Computed values

DFT-r2SCAN run on HfO₂, orthorhombic, space group Pbcn (No. 60), coherent with the (011) plane of the polar phase at +1% biaxial strain, in its own most stable orientation (remark: not checked against measurements) finished: film energy relative to the polar orthorhombic phase (Pca2_1) film = 83.4 meV per formula unit
r²SCAN+rVV10 run on clean ruthenium (0001) surface, reaction MoO2Cl2 → MoOCl2* + O* (dissociative adsorption), surface cell area 1.01 nm² (remark: not checked against measurements) finished: adsorption energy before reaction (negative if bound) = -3.69 eV, energy of the product at the best site found, relative to the separated reactants = -3.50 eV
B3LYP-D4/C-PCM run on first transition state in the aqueous oxidation of the Si-Sb bond of SiH2(OH)-SbH2 (a cluster model of antimony-doped silicon) by HO2⁻, 3 further explicit waters, etchant at 1 mol/L, multistep oxidation; at this point: Si-O forms finished: distance between the central Si and the leaving Sb = 2.594 angstrom, imaginary frequency (absolute value) = 78 cm-1, r(Si–O, forming) = 2.498 angstrom, angle between the forming bond and the leaving-group bond = 78 degrees
transition-state theory on r²SCAN+rVV10 run on clean (110) surface of molybdenum, MoOF4 adsorbed on a full inhibitor layer of (dimethylamino)trimethylsilane (bound by SiMe3(NMe2) → SiC5H14N* + ½ H2; 2.0 per nm²), less one molecule per cell,, 1.54 nm² surface unit cell (remark: not checked against measurements; with estimated vibrations) finished: activation energy of non-dissociative desorption at 400 °C (Arrhenius) = 4.35 eV, log10 of the prefactor of molecular desorption in s⁻¹ at 400 °C = 17.2, log10[k_des,mol (s⁻¹)] at 250 °C = -24.7, log10[k_des,mol (s⁻¹)] at 400 °C = -15.4, log10[k_des,mol (s⁻¹)] at 550 °C = -9.5
HSE06 (partly with r²SCAN force constants) + T-matrix run on wurtzite AlN (P63mc), Y on Al's site, neutral (remark: not checked against measurements) finished: resonance frequency for phonon scattering = 3.7 THz
RPBE run on Ru adatom on bare TiN(100) (remark: the same calculation in r2SCAN+rVV10 missed its lab check on barriers; the program warned about an electronic state) finished: hopping diffusion barrier E_hop along the lowest-barrier direction = 0.391 eV
transition-state theory on RPBE-D3(0) on r²SCAN+rVV10 geometries run on unsupported single-layer h-BN containing one N monovacancy (V_N) with a single P atom on it, the relaxed defect's two sides differ, and one is called the upper (remark: not checked against measurements; only between two bound sites, not for getting free; leaving the opening costs more; rough, by a factor of ten or more; no tunnelling) finished: log10 of the rate of crossing the barrier through the sheet in s⁻¹ (from where it lands from above, 25 °C) = -30.1, log10 of the rate of crossing the barrier through the sheet in s⁻¹ (from where it lands from above, 400 °C) = -6.2
rev-vdW-DF2 run on RuH₂(PF₃)₄* + H* → RuH(PF₃)₄* + H₂* on Al-terminated RuAl(100) (remark: this method missed its lab check) finished: activation energy relative to the separately adsorbed reactants = 0.06 eV